Relaxed structures from a DFT study of N on P's site at the P core of the 90° Shockley partial in InP (F-43m)

They can include metastable forms and reference structures, such as a clean host or a free molecule. Learned potentials proposed many of the starting structures, and made any amorphous part.

The defect in the dipole's cell (In288NP287), relaxed in r2SCAN:
576
Lattice="20.4103 -20.5032 0.021 22.9027 20.5032 -0.0398 0 0 16.707" pbc="T T T"
P 11.417 -10.668 0.022
P 21.138 -7.261 0.002
P 28.323 -7.245 -0.003
In 8.951 -6.367 0.017
In 23.548 -6.398 -0.001
In 30.725 -6.394 0.017
P 37.681 -3.924 0.023
P 8.85 -3.812 0.016
P 23.698 -3.836 -0.006
P 30.842 -3.815 -0.005
In 3.958 -2.98 0.008
In 18.934 -2.983 -0.004
P 19.373 -0.449 -0.009
In 1.091 0.426 0.006
In 8.18 0.406 0.036
P 36.893 2.94 -0.005
P 22.075 2.992 -0.012
In 17.377 3.904 -0.007
In 24.491 3.866 -0.015
P 31.889 6.347 0.043
P 17.44 6.449 0.004
P 24.601 6.421 -0.008
In 19.832 7.284 -0.006
In 27.021 7.266 -0.001
In 34.308 7.252 -0.009
P 12.646 9.795 -0.015
P 19.84 9.836 0.005
P 27.054 9.826 -0.006
In 15.036 10.637 0.033
In 22.236 10.695 -0.009
In 29.476 10.678 0.01
P 29.441 13.242 -0.013
P 22.179 13.253 -0.013
In 17.388 14.034 0.006
In 24.585 14.105 -0.02
P 24.448 16.661 -0.036
In 19.626 17.494 -0.02
P 3.519 -0.443 0.067
In 31.877 3.769 0.113
P 15.001 13.189 0.094
In 14.549 0.595 0.195
In 33.222 -2.871 0.343
N 33.995 -0.646 0.912
In 12.056 0.596 1.461
P 35.658 -0.627 1.593
P 12.755 -3.718 1.928
P 30.167 -0.533 1.944
In 12.673 -6.297 2.03
In 25.406 0.446 1.993
P 11.426 3.04 2.011
In 6.753 3.896 2.032
In 13.787 3.944 2.046
In 9.064 7.283 2.028
P 22.818 20.057 2.049
P 17.624 -17.508 2.092
In 20.034 -16.648 2.097
P 19.912 -14.094 2.093
P 27.081 -14.059 2.066
In 15.035 -13.261 2.099
In 22.319 -13.241 2.091
P 15.038 -10.683 2.094
P 22.287 -10.683 2.087
P 29.447 -10.676 2.075
In 31.856 -9.892 2.085
In 10.216 -9.765 2.117
In 17.466 -9.821 2.095
In 24.686 -9.82 2.086
P 31.835 -7.352 2.089
P 17.52 -7.254 2.099
P 24.725 -7.264 2.083
P 10.232 -7.178 2.103
In 19.947 -6.401 2.092
In 27.126 -6.423 2.08
P 27.241 -3.864 2.068
P 5.218 -3.819 2.108
P 20.105 -3.84 2.096
In 29.642 -3.061 2.075
In 36.458 -3.06 2.082
In 22.53 -2.964 2.08
In 7.642 -2.915 2.142
In 15.283 -2.926 2.058
P 15.911 -0.438 2.117
P 22.963 -0.425 2.058
In 4.773 0.428 2.132
In 18.285 0.428 2.107
In 40.82 0.444 2.05
P 4.389 2.976 2.072
P 18.508 2.987 2.082
P 25.714 2.994 2.059
In 35.568 3.742 2.066
In 28.167 3.825 2.064
In 20.901 3.856 2.082
P 35.512 6.33 2.066
P 21.005 6.414 2.085
P 28.247 6.391 2.08
P 13.839 6.479 2.08
In 30.685 7.224 2.138
In 16.243 7.271 2.093
In 23.406 7.281 2.084
P 16.24 9.818 2.116
P 23.436 9.841 2.083
P 30.71 9.808 2.098
In 18.633 10.666 2.095
In 25.847 10.697 2.083
P 18.581 13.218 2.099
P 25.81 13.259 2.073
In 20.966 14.089 2.079
In 28.228 14.123 2.079
P 20.83 16.644 2.065
In 23.217 17.512 2.053
In 34.201 -6.497 2.203
P 33.094 2.809 2.204
P 7.229 -0.377 2.253
P 34.125 -3.946 2.412
In 32.566 0.282 2.389
P 12.319 -0.417 3.855
In 36.934 0.402 3.907
P 39.48 -0.43 4.034
In 28.931 0.415 3.985
In 11.645 -2.883 4.088
P 26.523 -0.438 4.103
P 14.923 2.976 4.119
P 36.834 2.96 4.141
P 7.874 3.105 4.142
In 39.276 3.826 4.128
In 10.265 3.939 4.11
P 10.255 6.483 4.118
P 24.43 16.648 4.145
In 19.608 17.545 4.124
P 21.225 -17.52 4.183
In 23.626 -16.662 4.185
P 16.272 -14.113 4.18
P 23.504 -14.108 4.179
In 18.693 -13.251 4.18
In 25.899 -13.252 4.172
P 11.421 -10.686 4.195
P 18.677 -10.689 4.177
P 25.852 -10.7 4.174
In 28.248 -9.873 4.169
In 13.834 -9.768 4.173
In 21.092 -9.83 4.176
P 21.146 -7.27 4.173
P 28.247 -7.332 4.173
P 13.862 -7.183 4.152
In 30.658 -6.593 4.191
In 16.313 -6.363 4.183
In 23.551 -6.399 4.169
In 9.03 -6.238 4.195
P 30.646 -4.073 4.165
P 37.667 -3.871 4.173
P 16.436 -3.799 4.19
P 23.704 -3.842 4.161
P 9.064 -3.631 4.2
In 3.933 -2.993 4.187
In 18.905 -2.961 4.178
In 26.111 -2.979 4.153
P 3.525 -0.45 4.176
P 19.374 -0.429 4.235
In 1.119 0.431 4.152
In 14.717 0.403 4.193
In 21.807 0.438 4.177
P 29.377 2.939 4.162
P 22.093 2.991 4.164
In 17.311 3.836 4.162
In 24.51 3.858 4.152
P 31.898 6.289 4.226
P 17.406 6.397 4.18
P 24.619 6.42 4.164
In 34.309 7.229 4.164
In 12.651 7.294 4.167
In 19.802 7.253 4.173
In 27.039 7.277 4.165
P 12.637 9.836 4.172
P 19.825 9.809 4.178
P 27.082 9.847 4.166
In 15.04 10.64 4.203
In 22.221 10.679 4.172
In 29.506 10.724 4.177
P 15.004 13.187 4.248
P 22.17 13.236 4.166
P 29.51 13.307 4.161
In 17.374 14.073 4.175
In 24.573 14.093 4.16
In 31.884 3.687 4.303
In 8.352 0.585 4.383
In 32.926 -3.123 4.525
P 32.319 -0.631 5.052
In 10.841 0.587 5.653
P 30.247 -0.629 5.912
P 36.131 -0.501 6.138
In 40.77 0.428 6.129
In 29.596 -3.111 6.23
In 25.412 0.452 6.222
P 11.43 3.037 6.174
P 25.707 3 6.245
In 20.893 3.843 6.247
In 28.149 3.841 6.232
In 13.82 3.86 6.221
P 13.832 6.419 6.237
In 9.063 7.273 6.22
P 25.8 13.24 6.246
In 20.958 14.101 6.244
In 28.217 14.099 6.243
P 20.81 16.661 6.215
In 23.203 17.524 6.223
P 22.814 20.073 6.186
P 17.59 -17.52 6.261
In 20.011 -16.665 6.267
P 19.899 -14.107 6.271
P 27.079 -14.069 6.274
In 22.308 -13.253 6.268
In 15.071 -13.225 6.268
P 15.054 -10.657 6.257
P 22.277 -10.693 6.267
P 29.446 -10.683 6.26
In 31.849 -9.879 6.29
In 10.219 -9.771 6.281
In 17.481 -9.813 6.264
In 24.676 -9.829 6.259
P 17.534 -7.253 6.256
P 24.71 -7.273 6.262
P 31.84 -7.339 6.302
P 10.232 -7.184 6.279
In 19.959 -6.4 6.26
In 27.112 -6.445 6.263
In 12.672 -6.299 6.264
P 27.203 -3.89 6.257
P 5.197 -3.85 6.266
P 20.118 -3.844 6.252
P 12.742 -3.715 6.27
In 22.544 -2.972 6.252
In 36.5 -3.047 6.275
In 7.609 -2.923 6.266
In 15.251 -2.909 6.3
P 6.983 -0.436 6.317
P 22.993 -0.436 6.251
In 4.612 0.421 6.3
In 18.128 0.436 6.307
P 4.378 2.98 6.259
P 18.486 2.984 6.255
In 35.631 3.837 6.274
In 6.753 3.884 6.258
P 21 6.404 6.258
P 28.244 6.402 6.256
P 35.557 6.399 6.254
In 30.683 7.232 6.29
In 16.224 7.259 6.266
In 23.405 7.268 6.251
P 16.23 9.812 6.29
P 23.432 9.828 6.257
P 30.71 9.813 6.264
In 18.625 10.661 6.26
In 25.845 10.68 6.253
P 18.575 13.215 6.254
In 34.231 -6.532 6.375
P 15.666 -0.373 6.416
P 33.22 2.915 6.437
P 34.19 -3.993 6.51
In 33.847 0.437 6.814
P 10.569 -0.436 8.032
In 29.177 0.426 8.179
In 37.358 0.412 8.172
In 25.89 -13.205 8.346
P 25.87 -10.654 8.349
In 28.274 -9.821 8.345
P 13.897 -7.229 8.328
In 16.338 -6.393 8.349
P 16.491 -3.839 8.344
P 23.705 -3.835 8.346
In 18.938 -2.982 8.346
In 26.114 -2.959 8.34
In 11.268 -2.904 8.261
P 39.737 -0.454 8.285
P 19.381 -0.448 8.339
P 26.68 -0.434 8.253
In 21.79 0.441 8.316
P 36.873 2.941 8.347
P 7.931 2.979 8.324
P 22.082 2.991 8.338
P 29.405 2.969 8.308
P 15.002 3.111 8.334
In 10.291 3.892 8.275
In 17.376 3.911 8.346
In 24.501 3.862 8.332
In 39.288 3.854 8.326
P 10.252 6.439 8.301
P 24.606 6.417 8.343
In 12.652 7.248 8.326
In 34.312 7.25 8.348
In 19.829 7.289 8.346
In 27.029 7.258 8.348
P 12.644 9.791 8.34
P 27.057 9.82 8.346
In 22.231 10.698 8.342
P 29.442 13.232 8.339
P 22.172 13.256 8.335
In 17.384 14.027 8.35
In 24.579 14.106 8.331
P 24.44 16.663 8.312
In 19.629 17.493 8.324
P 21.208 -17.524 8.358
In 23.608 -16.662 8.362
P 16.279 -14.091 8.363
P 23.506 -14.102 8.357
In 18.7 -13.238 8.361
P 11.419 -10.67 8.376
P 18.675 -10.676 8.358
In 13.845 -9.799 8.353
In 21.091 -9.822 8.356
P 21.14 -7.261 8.355
P 28.3 -7.266 8.353
In 8.95 -6.37 8.37
In 23.549 -6.397 8.352
In 30.698 -6.429 8.376
P 30.778 -3.862 8.362
P 37.683 -3.929 8.354
P 8.848 -3.815 8.37
In 3.953 -2.981 8.359
P 3.51 -0.444 8.418
In 1.079 0.422 8.354
In 8.177 0.404 8.391
P 31.892 6.348 8.394
P 17.436 6.457 8.356
P 19.834 9.842 8.352
In 15.037 10.629 8.389
In 29.481 10.665 8.358
In 14.549 0.596 8.548
In 31.877 3.77 8.472
P 15 13.176 8.45
In 33.178 -3.089 8.662
P 33.924 -0.619 9.262
In 12.056 0.596 9.815
P 35.998 -0.629 10.095
P 12.755 -3.718 10.281
In 25.405 0.444 10.332
P 17.614 -17.507 10.447
P 19.909 -14.097 10.448
P 27.079 -14.063 10.419
In 22.316 -13.243 10.445
P 15.037 -10.686 10.448
P 22.284 -10.685 10.442
P 29.446 -10.681 10.429
In 31.855 -9.898 10.441
In 17.465 -9.823 10.449
In 24.683 -9.822 10.442
P 31.841 -7.358 10.446
P 24.72 -7.266 10.439
In 19.946 -6.402 10.445
In 27.12 -6.423 10.438
In 12.674 -6.298 10.384
P 27.232 -3.864 10.429
P 20.105 -3.841 10.447
In 22.53 -2.966 10.429
In 15.284 -2.925 10.41
P 30.077 -0.503 10.368
P 22.962 -0.426 10.404
In 40.824 0.447 10.407
P 4.386 2.974 10.424
P 11.426 3.039 10.366
P 18.51 2.988 10.432
P 25.719 2.991 10.411
In 35.547 3.723 10.439
In 28.174 3.819 10.423
In 6.751 3.893 10.385
In 13.787 3.944 10.4
In 20.904 3.856 10.43
P 35.509 6.318 10.425
P 21.006 6.415 10.434
P 28.25 6.386 10.434
P 13.839 6.479 10.435
In 9.062 7.279 10.382
In 23.407 7.28 10.433
P 23.434 9.841 10.433
In 18.631 10.664 10.447
In 25.847 10.695 10.432
P 18.578 13.216 10.449
P 25.807 13.258 10.423
In 20.964 14.088 10.432
In 28.226 14.121 10.428
P 20.828 16.644 10.414
In 23.215 17.511 10.405
P 22.82 20.056 10.408
In 20.028 -16.651 10.45
In 15.031 -13.265 10.454
In 10.217 -9.767 10.471
P 17.519 -7.256 10.452
P 10.232 -7.18 10.457
P 5.214 -3.821 10.459
In 36.505 -3.142 10.458
In 29.629 -3.043 10.455
In 7.639 -2.916 10.495
P 15.914 -0.438 10.467
In 4.763 0.426 10.485
In 18.289 0.429 10.454
In 30.687 7.219 10.493
In 16.241 7.272 10.45
P 16.238 9.82 10.478
P 30.712 9.805 10.453
In 34.22 -6.533 10.585
P 7.221 -0.379 10.607
P 33.043 2.877 10.621
P 34.157 -3.995 10.788
In 32.376 0.409 11.043
P 12.322 -0.417 12.208
In 11.645 -2.883 12.441
P 39.524 -0.438 12.424
In 28.831 0.428 12.382
In 37.036 0.43 12.358
P 21.224 -17.521 12.536
In 23.625 -16.663 12.538
P 16.273 -14.108 12.536
P 23.504 -14.108 12.533
In 25.9 -13.253 12.525
In 18.695 -13.249 12.535
P 18.676 -10.689 12.532
P 25.853 -10.7 12.527
In 28.25 -9.872 12.522
In 13.834 -9.77 12.527
In 21.09 -9.832 12.53
P 21.14 -7.272 12.528
P 28.249 -7.33 12.527
P 13.861 -7.184 12.506
In 30.66 -6.589 12.54
In 16.312 -6.364 12.536
In 23.545 -6.403 12.524
In 9.029 -6.237 12.547
P 30.646 -4.067 12.529
P 16.435 -3.8 12.542
P 23.688 -3.846 12.518
In 3.931 -2.993 12.54
In 18.904 -2.962 12.529
In 26.093 -2.987 12.512
P 3.52 -0.45 12.534
P 26.45 -0.441 12.478
In 1.112 0.429 12.516
In 14.72 0.402 12.545
In 21.804 0.438 12.524
P 29.362 2.942 12.54
P 14.925 2.975 12.472
P 22.092 2.99 12.514
P 36.839 2.971 12.514
P 7.874 3.105 12.495
In 17.313 3.834 12.514
In 39.282 3.835 12.491
In 10.265 3.94 12.464
In 24.51 3.856 12.503
P 17.408 6.394 12.534
P 24.618 6.419 12.515
P 10.255 6.483 12.472
In 34.31 7.228 12.523
In 12.652 7.293 12.522
In 19.803 7.252 12.524
In 27.038 7.277 12.518
P 12.638 9.834 12.528
P 19.825 9.809 12.531
P 27.08 9.847 12.517
In 22.221 10.678 12.523
In 29.504 10.726 12.528
P 22.169 13.236 12.519
P 29.508 13.309 12.512
In 17.387 14.042 12.545
In 24.572 14.093 12.512
P 24.428 16.649 12.499
In 19.629 17.529 12.491
P 11.421 -10.687 12.551
P 37.699 -3.906 12.556
P 9.063 -3.631 12.552
P 19.372 -0.43 12.584
P 31.888 6.318 12.612
In 15.042 10.635 12.575
P 15.011 13.179 12.641
In 8.352 0.585 12.734
In 31.864 3.728 12.725
In 32.925 -3.11 12.875
P 32.254 -0.633 13.559
In 10.842 0.587 14.004
P 30.154 -0.638 14.3
P 36.097 -0.522 14.518
In 40.771 0.426 14.524
P 11.43 3.037 14.527
P 17.599 -17.52 14.618
In 20.018 -16.664 14.622
P 19.901 -14.106 14.625
P 27.082 -14.064 14.628
In 22.31 -13.252 14.623
In 15.064 -13.234 14.625
P 15.049 -10.664 14.611
P 22.277 -10.693 14.621
P 29.452 -10.674 14.613
In 31.856 -9.868 14.642
In 10.217 -9.767 14.635
In 17.476 -9.817 14.618
In 24.676 -9.831 14.613
P 17.529 -7.257 14.61
P 24.707 -7.277 14.616
P 10.231 -7.18 14.632
In 27.108 -6.452 14.618
In 19.953 -6.403 14.614
In 12.672 -6.299 14.617
P 27.187 -3.899 14.614
P 5.198 -3.848 14.618
P 20.108 -3.847 14.607
P 12.743 -3.714 14.623
In 29.578 -3.13 14.601
In 36.523 -3.059 14.637
In 22.532 -2.975 14.609
In 7.61 -2.922 14.619
P 22.963 -0.437 14.614
In 25.37 0.461 14.599
P 4.38 2.982 14.612
P 18.486 2.981 14.607
P 25.694 3.005 14.606
In 20.893 3.841 14.6
In 6.755 3.887 14.611
In 13.82 3.858 14.575
In 28.134 3.851 14.602
P 13.834 6.416 14.591
P 21.001 6.403 14.61
P 28.235 6.411 14.616
P 35.548 6.381 14.611
In 9.066 7.28 14.574
In 16.227 7.251 14.624
In 23.404 7.267 14.603
P 23.433 9.828 14.609
P 30.704 9.831 14.625
In 18.632 10.652 14.621
In 25.845 10.682 14.605
P 18.586 13.204 14.626
P 25.8 13.242 14.597
In 20.965 14.097 14.605
In 28.217 14.101 14.595
P 20.821 16.657 14.586
In 23.211 17.524 14.586
P 22.814 20.072 14.559
P 31.85 -7.324 14.652
In 34.227 -6.478 14.75
In 15.251 -2.91 14.653
P 6.986 -0.434 14.67
In 4.615 0.423 14.653
In 18.129 0.434 14.659
In 35.619 3.814 14.65
In 30.668 7.256 14.663
P 16.237 9.803 14.654
P 15.666 -0.374 14.769
P 33.229 2.833 14.844
P 34.182 -3.916 14.901
In 33.844 0.323 15.397
P 10.571 -0.435 16.383
In 29.142 0.423 16.533
In 11.27 -2.903 16.614
P 26.655 -0.432 16.615
In 37.284 0.39 16.575
In 10.292 3.894 16.628
P 21.216 -17.521 16.713
In 23.614 -16.657 16.716
P 16.281 -14.091 16.716
P 23.512 -14.096 16.711
In 18.701 -13.236 16.715
In 25.897 -13.197 16.7
P 18.675 -10.675 16.712
P 25.88 -10.645 16.702
In 13.843 -9.8 16.706
In 21.09 -9.822 16.709
In 28.285 -9.805 16.698
P 13.895 -7.23 16.682
In 16.336 -6.394 16.703
P 16.488 -3.84 16.699
In 26.105 -2.959 16.695
P 39.684 -0.457 16.663
In 21.778 0.442 16.683
P 7.932 2.982 16.677
P 29.399 2.967 16.666
P 15.002 3.109 16.687
In 39.301 3.854 16.679
P 10.253 6.443 16.654
In 12.654 7.251 16.678
